## zirconium gold boride (Zr$_{2}$AuB$_{2}$) (space group Cmmm, No. 65)
DFT-r2SCAN results
lightness (L*): 70
CIELAB a* (+ red, − green): 1
CIE b*: -3
CIELAB chroma: 3

## Ti2Ni4Zn3 (space group C2/m)
DFT-r2SCAN results
lightness (L*): 79
CIELAB a* (+ red, − green): -2
CIE b*: 2
CIELAB chroma: 2

## intermetallic Ca$_{3}$Ag$_{7}$Al$_{2}$ (space group R$\bar{3}$m, No. 166)
DFT-r2SCAN results
lightness (L*): 90
CIELAB a* (+ red, − green): 0.00
CIE b*: 4
CIELAB chroma: 4

## palladium platinum telluride (PdPtTe$_{3}$) (space group R$\bar{3}$, No. 148)
r2SCAN+rVV10 results
lightness (L*): 79
CIELAB a* (+ red, − green): -3
CIE b*: -2
CIELAB chroma: 3

## strontium copper phosphide (SrCu$_{2}$P$_{4}$) (space group I4/mmm, No. 139)
DFT-r2SCAN results
lightness (L*): 61
CIELAB a* (+ red, − green): 2
CIE b*: -7
CIELAB chroma: 7

## iron aluminum boride (Fe$_{6}$Al$_{2}$B) (space group Fm$\bar{3}$m, No. 225)
DFT-r2SCAN results
lightness (L*): 77
CIELAB a* (+ red, − green): 4
CIE b*: 2
CIELAB chroma: 4

## Ca3AuN (space group Pnma)
DFT-r2SCAN results
lightness (L*): 46
CIELAB a* (+ red, − green): 11
CIE b*: -25
CIELAB chroma: 27

## Ca2RhSi (space group R3m)
r2SCAN+rVV10 results
lightness (L*): 79
CIELAB a* (+ red, − green): 13
CIE b*: 10
CIELAB chroma: 16

## intermetallic ScTiRhIr (space group F$\bar{4}$3m, No. 216)
DFT-r2SCAN results
lightness (L*): 72
CIELAB a* (+ red, − green): 5
CIE b*: 3
CIELAB chroma: 6

## Y2MgPd (space group P4/mmm)
DFT-r2SCAN results
lightness (L*): 77
CIELAB a* (+ red, − green): -3
CIE b*: 5
CIELAB chroma: 6

## intermetallic MoRu (space group Cmmm, No. 65)
DFT-r2SCAN results
lightness (L*): 84
CIELAB a* (+ red, − green): 1
CIE b*: -1
CIELAB chroma: 1

## Sr3AgN (space group Pm-3m)
r2SCAN+rVV10 results
lightness (L*): 53
CIELAB a* (+ red, − green): 1
CIE b*: -10
CIELAB chroma: 10

## intermetallic Ca$_{4}$RhCu (space group C2/c, No. 15)
DFT-r2SCAN results
lightness (L*): 80
CIELAB a* (+ red, − green): -1
CIE b*: 10
CIELAB chroma: 10

## intermetallic Gd$_{3}$Rh$_{2}$Ag (space group P4/mmm, No. 123)
DFT-r2SCAN results
lightness (L*): 73
CIELAB a* (+ red, − green): 4
CIE b*: 4
CIELAB chroma: 6

## Sn$_{2}$SbSe (space group P4mm, No. 99)
r2SCAN+rVV10 results
lightness (L*): 86
CIELAB a* (+ red, − green): 1
CIE b*: 2
CIELAB chroma: 3

## zirconium copper carbide (Zr$_{3}$CuC) (space group Cmcm, No. 63)
DFT-r2SCAN results
lightness (L*): 74
CIELAB a* (+ red, − green): 5
CIE b*: 13
CIELAB chroma: 14

## CoAl5 (space group I4/mcm)
DFT-r2SCAN results
lightness (L*): 80
CIELAB a* (+ red, − green): 2
CIE b*: -4
CIELAB chroma: 4

## La$_{5}$AsTe$_{4}$ (space group I4/mmm, No. 139)
r2SCAN+rVV10 results
lightness (L*): 51
CIELAB a* (+ red, − green): -2
CIE b*: -3
CIELAB chroma: 3

## cubic Laves phase terbium dialuminide
DFT-r2SCAN results
lightness (L*): 83
CIELAB a* (+ red, − green): -2
CIE b*: 6
CIELAB chroma: 6

## intermetallic Mo$_{5}$Al (space group C2/m, No. 12)
DFT-r2SCAN results
lightness (L*): 82
CIELAB a* (+ red, − green): 0.00
CIE b*: 2
CIELAB chroma: 2

## tantalum triselenide (space group P2$_{1}$/m, No. 11)
r2SCAN+rVV10 results
lightness (L*): 66
CIELAB a* (+ red, − green): 5
CIE b*: 7
CIELAB chroma: 9

## intermetallic MgPtAu (space group Cm, No. 8)
DFT-r2SCAN results
lightness (L*): 80
CIELAB a* (+ red, − green): 2
CIE b*: 4
CIELAB chroma: 4

## manganese iron copper nitride (Mn$_{2}$FeCuN) (space group P4/mmm, No. 123)
DFT-r2SCAN results
lightness (L*): 73
CIELAB a* (+ red, − green): -2
CIE b*: 5
CIELAB chroma: 6

## intermetallic ScNiIn$_{2}$ (space group I4/mmm, No. 139)
DFT-r2SCAN results
lightness (L*): 81
CIELAB a* (+ red, − green): 1
CIE b*: 3
CIELAB chroma: 3